OFR2 run on TiRhCoZn (F-43m), (110) surface, 4.2 Å film (remark: doubtful: it includes the strain energy of another functional's geometry) finished: surface energy γ = 2.16 J/m^2
PET-OMAD-S (machine-learned potential) run on SnS (I4/m), (100) face, 5.5 Å slab finished: surface energy γ = 0.12 J/m^2
PBEsol run on IrCoPtAl (P4mm), (110) surface, 5.9 Å film finished: surface energy γ = 2.35 J/m^2
PBEsol run on Ca2AlGeAs (P21/m), (010) surface, 12.7 Å film finished: surface energy γ = 0.89 J/m^2
PBEsol run on MgAg8Sn2 (C2/m), (001) face, 12.7 Å slab finished: surface energy γ = 0.88 J/m^2
MACE-MPA-0 (machine-learned potential) run on MgZn5O6 (C2/m), (100) surface, 19.1 Å film finished: surface energy γ = 0.64 J/m^2
MS-B86bl run on RuSn2 (I4/mcm), (100) face, 15.9 Å slab (remark: doubtful: it includes the strain energy of another functional's geometry) finished: surface energy γ = 1.21 J/m^2
HSE06 run on Pb4SnSe2Te3 (Imm2), (010) face, 12.6 Å slab finished: surface energy γ = 0.09 J/m^2
HSEsol run on MoNiP (Pnma), (001) face, 10.4 Å slab (remark: doubtful: it includes the strain energy of another functional's geometry) finished: surface energy γ = 2.36 J/m^2
PET-OMAD-S (machine-learned potential) run on Zr2WGe2 (P4/mbm), (100) face, 6.8 Å slab finished: surface energy γ = 2.29 J/m^2
r2SCAN run on Sc2TiZn3 (P4/mmm), (110) face, 6.9 Å slab finished: surface energy γ = 1.55 J/m^2
r2SCAN run on Rb2CaBr4 (C2/m), (001) face, 8.1 Å slab finished: surface energy γ = 0.18 J/m^2